{"compound": "Cu2IrMg", "space_group": "P4/mmm, No. 123", "method": "WC", "formation energy from the elements [eV per atom]": -0.1}
{"compound": "B2 TiAl", "space_group": "Pm-3m", "method": "r²SCAN+rVV10", "remark": "doubtful: it includes the strain energy of another functional's geometry", "formation energy from the elements [eV per atom]": -0.3, "lab value": "TiAl (P4/mmm): formation enthalpy -75 kJ/mol"}
{"compound": "GdCuO2", "space_group": "P63/mmc", "system": "at 4.5 GPa", "method": "DFT-HSE06", "volume [Å³/atom]": 16}
{"compound": "NbPt2", "space_group": "Immm, No. 71", "system": "+0.8% biaxial strain in the (001) plane", "method": "DFT-r2SCAN", "remark": "without LO-TO splitting", "highest Γ-point phonon frequency [cm-1]": 186}
{"compound": "rhombohedral lanthanum gallium oxide", "space_group": "R-3c, No. 167", "system": "+1.2% uniaxial strain along [1-100]", "method": "DFT-PBEsol", "calculated band gap Eg [eV]": 3.6, "lab value": "unstrained LaGaO3 (orthorhombic perovskite, Pnma): band gap 4.4 eV"}
{"compound": "AuGeY2", "space_group": "Amm2, No. 38", "method": "DFT-PBEsol", "formation energy from the elements [eV per atom]": -0.9}
{"compound": "ZrMo2O8 (zirconium(IV) molybdate)", "space_group": "C2/m, No. 12", "system": "+3.38% shear strain between [100] and [010]", "method": "HSE06+D3(BJ)", "frequency of the lowest Γ-point optical mode (negative values denote imaginary frequencies) [cm-1]": 55.93}
{"compound": "Si4GeSn3", "space_group": "Pmm2", "system": "at 0.5 GPa", "method": "PET-OMAD-S (machine-learned potential)", "volume [Å³/atom]": 25}
{"compound": "Ba3In4SrZn4", "space_group": "Pm, No. 6", "method": "DFT-r2SCAN", "density of states N(E) averaged over approximately EF ± 0.4 eV [states/eV per atom]": 0.584, "highest zone-center phonon frequency of the computed cell [cm-1]": 141.0, "energy relative to the composition-weighted average of BaZnIn and SrZnIn in their C2/m forms [meV atom⁻¹]": 3.997}
{"compound": "Cr4NbTi", "space_group": "F-43m, No. 216", "method": "DFT-r2SCAN", "unit cell dimension a [Å]": 6.866, "calculated density [g/cm^3]": 7.157, "nearest-neighbor distance averaged over all atoms [Å]": 2.567}
{"compound": "Mg4SSe3", "space_group": "Pm-3m, No. 221", "system": "+0.8% uniaxial strain along [110]", "method": "DFT-r2SCAN", "remark": "doubtful: the k-mesh, or the interpolation on it, may be too coarse", "average lattice thermal conductivity at room temperature [W/m·K]": 7.541, "isotropic average of the lattice thermal conductivity tensor at room temperature in the absence of isotopic disorder [W/m·K]": 7.627}
{"compound": "cubic perovskite strontium ferrate(IV)", "system": "+3% biaxial strain in the (110) plane", "method": "rVV10", "density of states N(E) averaged over approximately EF ± 0.2 eV [states/eV per atom]": 0.252, "spin polarisation in the vicinity of the Fermi level [%]": -28.63, "max. atomic spin moment ms [μ_B]": 2.857, "energy relative to the unstrained structure [meV atom⁻¹]": 18.71, "average in-plane normal stress (+ tensile, − compressive) [GPa]": 8.572, "lab value": "unstrained SrFeO3 (cubic perovskite, Pm-3m): ordered moment 2.7 μB (for Fe, 77 K, stoichiometric, helical order)"}
{"compound": "Mg2Y2LuIn", "space_group": "P-3m1", "system": "+0.75% biaxial strain in the (0001) plane", "method": "DFT-r2SCAN", "perpendicular strain ε⊥ along the (0001) normal [%]": -0.177}
{"compound": "N4Sc2Ti3", "space_group": "P-3m1, No. 164", "system": "on the lattice of Sc2Hf3N4", "method": "r²SCAN+rVV10", "remark": "doubtful", "density of states N(E) averaged over approximately EF ± 0.2 eV [states/eV per atom]": 0.459}
{"compound": "BiCuOTe", "space_group": "P4/nmm, No. 129", "system": "-0.75% uniaxial strain along [100]", "method": "rev-vdW-DF2", "calculated band gap Eg [eV]": 0.0, "lab value": "unstrained BiCuOTe (P4/nmm): band gap 0.4 eV (approximate value)"}
{"compound": "S7Se3Sn3Ti2", "space_group": "P3m1, No. 156", "system": "-1.5% uniaxial strain along [11-20]", "method": "rVV10", "unit cell dimension a [Å]": 3.675, "length of lattice vector c [Å]": 29.68, "calculated density [g/cm^3]": 4.409, "largest S–ligand distance in the first coordination shell [Å]": 2.616, "average transverse strain [%]": 0.427}